DFT results

formula & symmetry & system & method & result \\
\hline
CdRhSr$_2$N & P4/mmm & uniaxial strain ∥ [001]: -1% & r2SCAN & cell volume per atom 22.8 Å³ per atom \\
CdNaF$_3$ & R3c & - & PET-MAD-S 1.6 (machine-learned potential) & K$_0$ 56 GPa \\
ordered Ba$_{0.5}$Sr$_{0.5}$ZrO$_3$ & Imm2 & uniaxial strain ∥ [100]: -2% & rSCAN & cell volume per atom 14.2 Å³ per atom \\
CuPt$_5$P & P4/mmm & uniaxial strain ∥ [100]: -2.4% & LDA & N(E) within ~0.2 eV of E$_F$ 0.736 states/eV per atom; energy relative to the unstrained structure 4.009 meV per atom; applied uniaxial stress (σ > 0 for tension) -3.610 GPa \\